Calculations on the SnCdNa2Te4(100) surface [I-42m] (8.2 Å film) with HSE06@PBE yield an ionization energy of 6.0 eV. As measured, CdS (P63mc) has an ionisation energy of 7.21 eV. Calculations on the (11-20) surface of wurtzite CdS [P63mc] (6.2 Å film) with LAK yield an ionization energy of 6.4 eV. With HSE06+D3(BJ), we obtain for the GaScY2N4(11-20) surface [R3m] (8.2 Å film) an ionization energy of 3.5 eV. Calculations on the (100) surface of rutile GeO2 [P42/mnm] (8.9 Å film) with DFT-PBEsol yield an ionization energy of 8.4 eV. Calculations on the wurtzite boron phosphide(11-20) surface (8.0 Å film) with DFT-PBEsol yield an ionization energy of 5.7 eV. Calculations on the AlGa2InAs4(11-20) surface [R3m] (6.2 Å film) with AM05 yield an ionization energy of 5.0 eV. With DFT (LDA), we obtain for a two-dimensional structure of ε-indium monoselenide [P-6m2] (1 layer) an ionization energy of 6.2 eV. With DFT-PBE, we obtain for a two-dimensional structure of Sb8Se6Te3S3 (remark: doubtful) an ionization energy of 4.9 eV.